Computed values

an extra Ca atom in amorphous SiOCN with 11% H, charge 0, mean over cells' lowest sites / r²SCAN (remark: this method missed its lab check; the glass is a bond-switching model) / separation of the calcium atom from its closest neighbor 2.26 Å
an extra Ca atom in hydrogenated amorphous silicon, with 10% H, charge +2, mean over cells' lowest sites / r²SCAN (remark: this method missed its lab check; a learned potential made the glass) / separation of the calcium atom from its closest neighbor 2.34 Å